{"formula": "a-InGaZnO (In:Ga:Zn = 1:1:4)", "case": "O atom (bonded to 1 In, 1 Ga and 1 Zn at 1.81 to 2.20 Å), non-defective cell, melt-quench realization 5", "xc": "HSE06 on r²SCAN geometries", "remark": "such values missed their lab check; a learned potential made the glass", "quadrupole coupling C_Q of ¹⁷O [MHz]": 4.28}
{"formula": "amorphous oxide of In and Zn in the atomic ratio 5:1", "case": "O atom (bonded to 4 In at 2.09 to 2.49 Å) (the higher in coupling of 2 such), non-defective cell, melt-quench realization 3", "xc": "HSE06 on r²SCAN geometries", "remark": "such values missed their lab check; a learned potential made the glass", "quadrupole coupling C_Q of ¹⁷O [MHz]": 1.71}
{"formula": "amorphous oxide of In and Ga in the atomic ratio 1:1", "case": "O atom (bonded to 3 Ga; 2.84 Å from the defect) at an O vacancy (charge +2; the missing O was bonded to 1 In and 2 Ga; nearest metals Ga at 2.1 Å, In at 2.3 Å, Ga at 2.4 Å, Ga at 3.0 Å and In at 3.5 Å)", "xc": "LAK on r²SCAN geometries", "remark": "such values missed their lab check; a learned potential made the glass", "quadrupole coupling C_Q of ¹⁷O [MHz]": 4.70}
{"formula": "amorphous oxide of Ga and Zn in the atomic ratio 1:1", "case": "O atom (bonded to 2 Ga and 1 Zn; 2.87 Å from the defect) at interstitial H (charge -1; as H on metal; nearest metals Zn at 1.6 Å, Zn at 1.7 Å, Ga at 3.2 Å, Ga at 3.2 Å and Ga at 3.5 Å)", "xc": "HSE06 on r²SCAN geometries", "remark": "such values missed their lab check; a learned potential made the glass; usually not the lowest form at this charge; includes a lasting rearrangement of the glass", "quadrupole coupling C_Q of ¹⁷O [MHz]": 5.19}
{"formula": "amorphous In-Ga-Zn oxide (In:Ga:Zn = 2:1:2)", "case": "O atom (bonded to 1 Ga and 2 Zn; to 1 In, 1 Ga and 2 Zn without the defect; 2.99 Å from the defect) at an O vacancy holding one H (charge +1; as H on metal; the missing O was bonded to 3 In and 1 Zn; nearest metals In at 1.8 Å, Zn at 2.0 Å, In at 2.2 Å, Ga at 3.5 Å and Zn at 3.7 Å)", "xc": "LAK on r²SCAN geometries", "remark": "such values missed their lab check; a learned potential made the glass; includes a lasting rearrangement of the glass; the sign means little, as η is near 1", "quadrupole coupling C_Q of ¹⁷O [MHz]": -2.10}
{"formula": "amorphous oxide of In and Zn in the atomic ratio 1:5", "case": "O atom (bonded to 1 In and 3 Zn at 1.99 to 2.12 Å), non-defective cell, melt-quench realization 3", "xc": "HSE06 on r²SCAN geometries", "remark": "such values missed their lab check; a learned potential made the glass", "quadrupole coupling C_Q of ¹⁷O [MHz]": 2.42}
{"formula": "amorphous oxide of In and Zn in the atomic ratio 1:3", "case": "O atom (bonded to 2 In and 2 Zn at 1.92 to 2.23 Å), non-defective cell, melt-quench realization 7", "xc": "r2SCAN", "remark": "such values missed their lab check; a learned potential made the glass", "quadrupole coupling C_Q of ¹⁷O [MHz]": -1.70, "field-gradient asymmetry η": 0.84}
{"formula": "a-InGaZnO (In:Ga:Zn = 2:3:1)", "case": "O atom (bonded to 3 In at 2.08 to 2.14 Å), non-defective cell, melt-quench realization 7", "xc": "HSE06 on r²SCAN geometries", "remark": "such values missed their lab check; a learned potential made the glass", "quadrupole coupling C_Q of ¹⁷O [MHz]": 4.62}
{"formula": "a-InGaZnO (In:Ga:Zn = 4:1:1)", "case": "O atom (bonded to 3 In at 2.05 to 2.14 Å), non-defective cell, melt-quench realization 7", "xc": "HSE06 on r²SCAN geometries", "remark": "such values missed their lab check; a learned potential made the glass; the sign means little, as η is near 1", "quadrupole coupling C_Q of ¹⁷O [MHz]": 4.98}
{"formula": "amorphous oxide of In and Ga in the atomic ratio 2:1", "case": "O atom (bonded to 1 In and 2 Ga; 3.65 Å from the defect) at an O vacancy holding one H (charge -1; as H on metal; the missing O was bonded to 1 In and 2 Ga; nearest metals Ga at 1.8 Å, Ga at 2.0 Å, In at 2.4 Å, Ga at 2.8 Å and In at 3.1 Å)", "xc": "r2SCAN", "remark": "such values missed their lab check; a learned potential made the glass; it may ionize in a larger cell; metals trap two of the electrons, and in HSE06 such forms are almost never as stable as charge +1", "quadrupole coupling C_Q of ¹⁷O [MHz]": 6.53, "field-gradient asymmetry η": 0.35}
{"formula": "amorphous oxide of Ga and Zn in the atomic ratio 1:2", "case": "O atom (neighbours Zn at 1.89 Å (which has 4 O), Zn at 1.93 Å (4 O), Zn at 1.98 Å (4 O), Zn at 2.07 Å (4 O); 3.54 Å from the defect) at an O vacancy holding two H (charge 0; as two H on metals; the missing O was bonded to 1 Ga and 3 Zn; nearest metals Ga at 1.8 Å, Zn at 2.1 Å, Zn at 2.2 Å, Zn at 3.1 Å and Zn at 3.2 Å)", "xc": "HSE06 on r²SCAN geometries", "remark": "such values missed their lab check; a learned potential made the glass; includes a lasting rearrangement of the glass", "quadrupole coupling C_Q of ¹⁷O [MHz]": 1.90, "field-gradient asymmetry η": 0.75}
{"formula": "a-InGaZnO (In:Ga:Zn = 1:3:6)", "case": "O atom (neighbours Zn at 1.88 Å (which has 3 O), Ga at 1.94 Å (4 O), Zn at 2.04 Å (4 O), Zn at 2.22 Å (4 O); 2.75 Å from the defect) at an O vacancy (charge +2; the missing O was bonded to 4 Zn; nearest metals Zn at 2.1 Å, Zn at 2.6 Å, Zn at 2.8 Å, Zn at 2.9 Å and Ga at 3.5 Å)", "xc": "LAK on r²SCAN geometries", "remark": "such values missed their lab check; a learned potential made the glass", "quadrupole coupling C_Q of ¹⁷O [MHz]": 1.82, "field-gradient asymmetry η": 0.81}
{"formula": "a-InGaZnO (In:Ga:Zn = 2:1:3)", "case": "O atom (neighbours Ga at 1.84 Å (which has 4 O), Zn at 2.13 Å (4 O), In at 2.24 Å (5 O), In at 2.57 Å (6 O); 2.79 Å from the defect) at an O vacancy holding one H (charge +1; as H on metal; the missing O was bonded to 1 Ga and 3 Zn; nearest metals Zn at 1.8 Å, Zn at 2.0 Å, Zn at 2.3 Å, Ga at 2.9 Å and Zn at 3.4 Å)", "xc": "HSE06 on r²SCAN geometries", "remark": "such values missed their lab check; a learned potential made the glass", "quadrupole coupling C_Q of ¹⁷O [MHz]": 4.84, "field-gradient asymmetry η": 0.67}
{"formula": "amorphous oxide of In and Zn in the atomic ratio 2:1", "case": "O atom (bonded to 3 In and 1 Zn; 3.62 Å from the defect) at interstitial H (charge -1; as a hydroxyl; nearest metals In at 2.2 Å, In at 2.5 Å, Zn at 2.5 Å, In at 2.9 Å and Zn at 3.2 Å)", "xc": "r2SCAN", "remark": "such values missed their lab check; a learned potential made the glass; it may ionize in a larger cell; metals trap two of the electrons, and in HSE06 such forms are almost never as stable as charge +1", "quadrupole coupling C_Q of ¹⁷O [MHz]": 2.36, "field-gradient asymmetry η": 0.79}
{"formula": "a-InGaZnO (In:Ga:Zn = 3:2:1)", "case": "O atom (bonded to 2 In and 1 Ga; 3.98 Å from the defect) at interstitial H (charge +1; as a hydroxyl; nearest metals Zn at 2.3 Å, Ga at 2.4 Å, In at 2.6 Å, Ga at 3.0 Å and In at 3.0 Å)", "xc": "r2SCAN", "remark": "such values missed their lab check; a learned potential made the glass", "quadrupole coupling C_Q of ¹⁷O [MHz]": 5.43, "field-gradient asymmetry η": 0.31}
{"formula": "a-InGaZnO (In:Ga:Zn = 10:1:1)", "case": "O atom (bonded to 2 In and 1 Zn; to 3 In and 1 Zn without the defect; 3.90 Å from the defect) at an O vacancy holding one H (charge +1; as H on metal; the missing O was bonded to 3 In and 1 Zn; nearest metals In at 2.2 Å, In at 2.3 Å, Zn at 2.7 Å, In at 2.7 Å and Zn at 3.6 Å)", "xc": "HSE06 on r²SCAN geometries", "remark": "such values missed their lab check; a learned potential made the glass", "quadrupole coupling C_Q of ¹⁷O [MHz]": 4.05}
{"formula": "a-InGaZnO (In:Ga:Zn = 1:2:1)", "case": "O atom (bonded to 2 In, 1 Ga and 1 Zn; 2.97 Å from the defect) at interstitial H (charge -1; as a hydroxyl; nearest metals Ga at 2.5 Å, In at 2.7 Å, In at 3.0 Å, Ga at 3.1 Å and Zn at 3.1 Å)", "xc": "HSE06 on r²SCAN geometries", "remark": "such values missed their lab check; a learned potential made the glass; it may ionize in a larger cell; metals trap two of the electrons, and in HSE06 such forms are almost never as stable as charge +1", "quadrupole coupling C_Q of ¹⁷O [MHz]": 2.66}
{"formula": "amorphous oxide of Ga and Zn in the atomic ratio 1:5", "case": "O atom (bonded to 4 Zn; 2.92 Å from the defect) at interstitial H (charge -1; as a hydroxyl; nearest metals Zn at 2.3 Å, Zn at 2.4 Å, Zn at 2.6 Å, Ga at 2.6 Å and Zn at 2.6 Å)", "xc": "HSE06 on r²SCAN geometries", "remark": "such values missed their lab check; a learned potential made the glass; metals trap two of the electrons, and in HSE06 such forms are almost never as stable as charge +1; includes a lasting rearrangement of the glass", "quadrupole coupling C_Q of ¹⁷O [MHz]": -1.66}
{"formula": "amorphous In-Ga-Zn oxide (In:Ga:Zn = 3:1:1)", "case": "O atom (bonded to 1 In and 2 Ga; 3.95 Å from the defect) at an O vacancy with one H 2.2 Å away (charge -1; as H on metal; the missing O was bonded to 4 In; the metals nearest to the vacant site are In at 1.8 Å, In at 2.0 Å, In at 2.4 Å, In at 2.6 Å and In at 3.7 Å)", "xc": "LAK on r²SCAN geometries", "remark": "such values missed their lab check; a learned potential made the glass; it may ionize in a larger cell; metals trap two of the electrons, and in HSE06 such forms are almost never as stable as charge +1", "quadrupole coupling C_Q of ¹⁷O [MHz]": 4.70}
{"formula": "amorphous oxide of In and Ga in the atomic ratio 1:2", "case": "O atom (bonded to 2 Ga at 1.77 to 1.78 Å), non-defective cell, melt-quench realization 8", "xc": "HSE06 on r²SCAN geometries", "remark": "such values missed their lab check; a learned potential made the glass; the sign means little, as η is near 1", "quadrupole coupling C_Q of ¹⁷O [MHz]": -5.23}
{"formula": "a-InGaZnO (In:Ga:Zn = 5:1:3)", "case": "O atom (bonded to 3 In and 1 Zn at 2.04 to 2.21 Å), non-defective cell, melt-quench realization 6", "xc": "HSE06 on r²SCAN geometries", "remark": "such values missed their lab check; a learned potential made the glass", "quadrupole coupling C_Q of ¹⁷O [MHz]": 2.01}
{"formula": "amorphous oxide of In and Ga in the atomic ratio 1:5", "case": "O atom (bonded to 1 In and 2 Ga; 3.22 Å from the defect) at interstitial H (charge -1; as a hydroxyl; nearest metals Ga at 2.5 Å, Ga at 2.5 Å, Ga at 2.6 Å, Ga at 2.6 Å and Ga at 2.9 Å)", "xc": "LAK on r²SCAN geometries", "remark": "such values missed their lab check; a learned potential made the glass; metals trap two of the electrons, and in HSE06 such forms are almost never as stable as charge +1; includes a lasting rearrangement of the glass", "quadrupole coupling C_Q of ¹⁷O [MHz]": 4.43}
{"formula": "amorphous InGaZnO4", "case": "O atom (bonded to 2 In and 2 Zn; 2.81 Å from the defect) at an O vacancy with one H 3.4 Å away (charge -1; as H on metal; the missing O was bonded to 3 In and 1 Ga; the metals nearest to the vacant site are Ga at 1.5 Å, Zn at 1.9 Å, Ga at 2.2 Å, Zn at 3.2 Å and Ga at 3.3 Å)", "xc": "r2SCAN", "remark": "such values missed their lab check; a learned potential made the glass; metals trap two of the electrons, and in HSE06 such forms are almost never as stable as charge +1", "quadrupole coupling C_Q of ¹⁷O [MHz]": 3.92, "field-gradient asymmetry η": 0.45}
{"formula": "amorphous In-Zn oxide (In:Zn = 1:1)", "case": "O atom (bonded to 3 In and 1 Zn; 3.64 Å from the defect) at an O vacancy with one H 4.2 Å away (charge +1; as H on metal; the missing O was bonded to 3 In and 1 Zn; the metals nearest to the vacant site are In at 2.0 Å, In at 2.3 Å, In at 2.5 Å, Zn at 2.6 Å and Zn at 2.6 Å)", "xc": "HSE06 on r²SCAN geometries", "remark": "such values missed their lab check; a learned potential made the glass", "quadrupole coupling C_Q of ¹⁷O [MHz]": 2.11}
{"formula": "amorphous In-Ga-Zn oxide (In:Ga:Zn = 1:3:2)", "case": "O atom (bonded to 2 In and 1 Zn at 1.86 to 2.09 Å), defect-free, quenched sample 6", "xc": "HSE06 on r²SCAN geometries", "remark": "such values missed their lab check; a learned potential made the glass", "quadrupole coupling C_Q of ¹⁷O [MHz]": 4.50}
{"formula": "Ga2O3 (amorphous)", "case": "O atom (bonded to 4 Ga at 1.91 to 2.23 Å), non-defective cell, melt-quench realization 8", "xc": "HSE06 on r²SCAN geometries", "remark": "such values missed their lab check; a learned potential made the glass", "quadrupole coupling C_Q of ¹⁷O [MHz]": 2.32}
{"formula": "amorphous In-Ga oxide (In:Ga = 3:1)", "case": "O atom (bonded to 4 In; 3.19 Å from the defect) at an O vacancy (charge 0; the missing O was bonded to 3 In; nearest metals In at 1.6 Å, In at 2.2 Å, In at 2.6 Å, In at 2.8 Å and Ga at 3.0 Å)", "xc": "r2SCAN", "remark": "such values missed their lab check; a learned potential made the glass", "quadrupole coupling C_Q of ¹⁷O [MHz]": 3.80, "field-gradient asymmetry η": 0.44}
{"formula": "amorphous Ga-Zn oxide (Ga:Zn = 5:1)", "case": "O atom (bonded to 3 Ga; 3.94 Å from the defect) at interstitial H (charge -1; as a hydroxyl; nearest metals Zn at 2.5 Å, Ga at 2.5 Å, Zn at 2.6 Å, Ga at 2.8 Å and Ga at 3.0 Å)", "xc": "HSE06 on r²SCAN geometries", "remark": "such values missed their lab check; a learned potential made the glass; metals trap two of the electrons", "quadrupole coupling C_Q of ¹⁷O [MHz]": 6.48}
{"formula": "a-InGaZnO (In:Ga:Zn = 1:4:1)", "case": "O atom (bonded to 2 Ga and 1 Zn; 3.75 Å from the defect) at an O vacancy holding two H (charge 0; as two H on metals; the missing O was bonded to 1 In, 1 Ga and 2 Zn; nearest metals Zn at 1.9 Å, Zn at 2.0 Å, In at 2.2 Å, Ga at 2.3 Å and Ga at 3.6 Å)", "xc": "HSE06 on r²SCAN geometries", "remark": "such values missed their lab check; a learned potential made the glass; includes a lasting rearrangement of the glass", "quadrupole coupling C_Q of ¹⁷O [MHz]": 4.94}
{"formula": "In2O3 (amorphous)", "case": "O atom (bonded to 3 In; 3.79 Å from the defect) at an O vacancy holding one H (charge +1; as H on metal; the missing O was bonded to 4 In; nearest metals In at 2.2 Å, In at 2.3 Å, In at 2.3 Å, In at 2.6 Å and In at 3.9 Å)", "xc": "LAK on r²SCAN geometries", "remark": "such values missed their lab check; a learned potential made the glass", "quadrupole coupling C_Q of ¹⁷O [MHz]": 4.73}
{"formula": "a-InGaZnO (In:Ga:Zn = 1:1:2)", "case": "O atom (bonded to 1 In and 2 Ga; 2.74 Å from the defect) at an O vacancy holding one H (charge +1; as H on metal; the missing O was bonded to 1 In, 1 Ga and 2 Zn; nearest metals Ga at 1.8 Å, Zn at 2.2 Å, In at 2.5 Å, Zn at 2.9 Å and Ga at 3.2 Å)", "xc": "r2SCAN", "remark": "such values missed their lab check; a learned potential made the glass", "quadrupole coupling C_Q of ¹⁷O [MHz]": 5.79, "field-gradient asymmetry η": 0.43}
{"formula": "amorphous Ga-Zn oxide (Ga:Zn = 2:1)", "case": "O atom (bonded to 1 Ga and 2 Zn; 2.98 Å from the defect) at interstitial H (charge -1; as H on metal; nearest metals Ga at 1.6 Å, Zn at 1.8 Å, Zn at 3.0 Å, Ga at 3.4 Å and Ga at 3.4 Å)", "xc": "r2SCAN", "remark": "such values missed their lab check; a learned potential made the glass; usually not the lowest form at this charge", "quadrupole coupling C_Q of ¹⁷O [MHz]": 5.34, "field-gradient asymmetry η": 0.47}